Calculated properties

the tetragonal BiCuOTe(100) surface (P4/nmm) (4.0 Å film) was studied in r²SCAN+rVV10 (remark: doubtful: it includes the strain energy of another functional's geometry), where its surface energy γ equals 0.52 J/m^2.
Within r2SCAN meta-GGA, the (100) surface of ScNbB2 (Pmn21) (4.7 Å film) is found to have a surface energy γ of 2.53 J/m^2.
the cubic Cs2TeCl6(111) surface (Fm-3m) (17.4 Å film) was studied in DFT-LDA, where its surface energy γ equals 0.12 J/m^2.
the hexagonal PdTiGe(10-10) surface (P-62m) (9.6 Å film) was studied in PET-OMat-S (machine-learned potential), where its surface energy γ equals 1.56 J/m^2.
Within DFT (PBE), the orthorhombic Ti4CN(100) surface (Cmmm) (10.6 Å film) is found to have a surface energy γ of 2.57 J/m^2.
the hexagonal NbTaC2(11-20) surface (P-6m2) (7.4 Å film) was studied in DFT (PBE), where its surface energy γ equals 2.28 J/m^2.
Within MACE-MPA-0 (machine-learned potential), the chalcopyrite InCuSe2(110) surface (8.3 Å film) is found to have a surface energy γ of 0.35 J/m^2.
Within PET-OMAD-S (machine-learned potential), the (001) surface of Ta6Mo (C2/m) (7.2 Å film) is found to have a surface energy γ of 2.95 J/m^2.
Within DFT-LDA, the orthorhombic TiZrSi4(010) surface (Amm2) (5.4 Å film) (remark: doubtful: it includes the strain energy of another functional's geometry) is found to have a surface energy γ of 2.37 J/m^2.
the orthorhombic AlGa2P3(010) surface (Imm2) (5.8 Å film) was studied in DFT-LDA (remark: doubtful: it includes the strain energy of another functional's geometry), where its surface energy γ equals 1.03 J/m^2.
the D019 AlZr3(0001) surface (7.5 Å film) was studied in PET-OMAD-S (machine-learned potential), where its surface energy γ equals 1.67 J/m^2.
the orthorhombic PdPtGe2(100) surface (Pmn2_1) (3.6 Å film) was studied in DFT (PBE) (remark: doubtful: it includes the strain energy of another functional's geometry), where its surface energy γ equals 0.84 J/m^2.